DFT results

amorphous indium tungsten oxide (In:W = 5:1 in atomic ratio) with interstitial hydrogen, 165-atom model no. 4 | HSE06 hybrid DFT (remark: a learned potential made the glass; not checked against measurements; the RPA puts such levels lower in energy) | level depth E$_C$ − ε(+1/-1) with each charge at its own most stable site (charge -1 limited to the hydride form) -0.76 eV | E$_C$ − ε(+1/-1) with each charge state at its lowest-energy site -0.20 eV
amorphous gallium zinc oxide (Ga:Zn = 1:2 in atomic ratio) with interstitial oxygen, at a site where it rests at charge 0 as a peroxide ion, with O bonded to Ga at 1.97 Å, Zn at 2.29 Å, and O bonded to Zn at 2.05 Å, Ga at 2.11 Å, Zn at 2.21 Å | HSE06 (relaxed in HSE06) (remark: a learned potential made the glass; not checked against measurements, and a related check on crystals missed; the RPA puts such levels lower in energy; one site in one model) | (0/-2) charge transition level below the CBM 1.12 eV
hydrogen interstitial defect in amorphous In-Si-Zn oxide of metal composition In:Si:Zn = 3:1:2, per-site values, averaged | HSE06 hybrid DFT (remark: a learned potential made the glass; not checked against measurements; the RPA puts such levels lower in energy) | E$_c$ − E(+1/-1) (q = -1: hydride only) -0.81 eV
oxygen interstitial defect in amorphous In-Ga-Zn oxide of metal composition In:Ga:Zn = 5:1:6, per-site values, averaged | HSE06 (relaxed in HSE06) (remark: a learned potential made the glass; not checked against measurements, and a related check on crystals missed) | (0/-1) charge transition level below the CBM 0.26 eV
amorphous indium silicon oxide (In:Si = 5:1 in atomic ratio) with interstitial hydrogen, sample-averaged | DD-PBE0 (remark: a learned potential made the glass; not checked against measurements) | level depth E$_C$ − ε(+1/-1) with each charge at its own most stable site (charge -1 limited to the hydride form) -0.62 eV
oxygen interstitial defect in amorphous In-Ga-Zn oxide of metal composition In:Ga:Zn = 2:1:2, at a site where it rests at charge 0 as a peroxide ion, with O bonded to Ga at 1.97 Å, In at 2.24 Å, and O bonded to Zn at 1.98 Å, Zn at 2.00 Å, Zn at 2.43 Å | HISS (remark: a learned potential made the glass; not checked against measurements, and a related check on crystals missed; one site in one model; a lower form exists; includes a lasting rearrangement of the glass) | (0/-2) charge transition level below the CBM 1.29 eV | (0/-2) charge transition level above the VBM 1.85 eV
amorphous indium germanium oxide (In:Ge = 5:1 in atomic ratio) with interstitial hydrogen, 155-atom model no. 1 | HSE06 (relaxed in HSE06) (remark: a learned potential made the glass; not checked against measurements; the RPA puts such levels lower in energy) | level depth E$_C$ − ε(+1/-1) with each charge at its own most stable site (charge -1 limited to the hydride form) -1.15 eV | E$_C$ − ε(+1/-1) with each charge state at its lowest-energy site -0.65 eV
F on O's site in amorphous Ga-Zn oxide (Ga:Zn = 5:1), at an O site originally bonded to Ga at 1.85 Å, Ga at 1.86 Å, Ga at 1.96 Å | HSE06 hybrid DFT (remark: a learned potential made the glass; not checked against measurements; one site in one model; one of its charges may have a lower form; may include the glass's own relaxation; includes a lasting rearrangement of the glass) | (+1/-1) charge transition level below the CBM -0.35 eV
nitrogen substituting for oxygen in amorphous indium zinc oxide with In:Zn = 5:1, O site, d(In–O) = 2.04, 2.07, 2.11 Å in the defect-free cell | HSE06 (relaxed in HSE06) (remark: a learned potential made the glass; not checked against measurements, and a related check on crystals missed; one site in one model; includes a lasting rearrangement of the glass) | (0/-1) charge transition level below the CBM -0.05 eV | (+1/-1) charge transition level above the VBM 1.96 eV | (0/-1) charge transition level above the VBM 1.95 eV
m-ZrO$_2$, S replacing O, Wyckoff position 4e, coordinated by 3 Zr and 1 O at an average distance of 2.21 Å | HSE06 hybrid DFT (remark: a charge may not be stable; the host's gap may be too narrow) | (0/-2) charge transition level below the CBM 0.04 eV
interstitial O$_2$ molecule in 1:4:1 amorphous In-Ga-Zn oxide (ratio In:Ga:Zn), mean over sites beside voids | HSE06 hybrid DFT (remark: a learned potential made the glass; not checked against measurements, and a related check on crystals missed) | (0/-2) charge transition level below the CBM 0.77 eV | (0/-1) charge transition level below the CBM 0.84 eV | (-1/-2) charge transition level below the CBM 0.71 eV
amorphous SnO$_2$ containing an H_i defect, 156-atom model no. 4 | DD-PBE0 (remark: a learned potential made the glass; not checked against measurements) | level depth E$_C$ − ε(+1/-1) with each charge at its own most stable site (charge -1 limited to the hydride form) -0.86 eV | E$_C$ − ε(+1/-1) with each charge state at its lowest-energy site -0.23 eV
interstitial H in amorphous In-Sn-Zn oxide (In:Sn:Zn = 1:1:1), mean over samples | r2SCAN meta-GGA (remark: a learned potential made the glass; not checked against measurements; the RPA puts such levels lower in energy) | level depth E$_C$ − ε(+1/-1) with each charge at its own most stable site (charge -1 limited to the hydride form) -1.35 eV
oxygen interstitial defect in amorphous In-Ga-Zn oxide of metal composition In:Ga:Zn = 1:2:1, at a site where it rests at charge 0 as a peroxide ion, with O bonded to Ga at 1.93 Å, Zn at 1.99 Å, and O bonded to Ga at 1.84 Å | DD-PBE0 (remark: a learned potential made the glass; not checked against measurements, and a related check on crystals missed; one site in one model) | (0/-2) charge transition level below the CBM 1.62 eV | (0/-2) charge transition level above the VBM 2.32 eV
O-site F dopant in low-density a-InGaZnO$_4$ (5.24 g/cc), O site, d(O–Zn) = 1.99, 2.00 Å and d(O–In) = 2.05, 2.16 Å in the pristine structure | r2SCAN meta-GGA (remark: a learned potential made the glass; not checked against measurements; one site in one model; one of its charges may have a lower form; in a larger cell the conduction band may take its electrons; the ion has left its site, so it's more like an interstitial near a neutral vacancy; includes a lasting rearrangement of the glass) | (+1/-1) charge transition level below the CBM -0.81 eV
Cl on O's site in amorphous In-Ga-Zn oxide (In:Ga:Zn = 1:3:2), at an O site originally bonded to Ga at 1.85 Å, In at 2.09 Å, In at 2.09 Å | HSE06 hybrid DFT (remark: a learned potential made the glass; not checked against measurements; one site in one model; one of its charges may have a lower form; in a larger cell the conduction band may take its electrons) | (+1/-1) charge transition level below the CBM -0.31 eV